Calculated properties

Si(100)-(2×1) surface with two H per dimer (one on each atom) versus an amorphous SiO2 surface with 4.1 OH sites per nm², initial uptake of tetrakis(ethylmethylamido)hafnium with no inhibitor, precursor partial pressure 10 Pa by transition-state theory on r2SCAN+rVV10 (no better than guessing on published processes) (remark: this method missed its lab check on sticking probabilities; first steps on ideal surfaces, not a film's selectivity; one patch of a glass that a learned potential made; the slab has a lower form; this approach missed its lab check on selectivity; uptake on SiO2 may be too high) → log10 relative uptake rate (H-terminated Si vs. SiO2, 150 °C) -6.4, log10 relative uptake rate (H-terminated Si vs. SiO2, 250 °C) -6.8, log10 relative uptake rate (H-terminated Si vs. SiO2, 350 °C) -7.1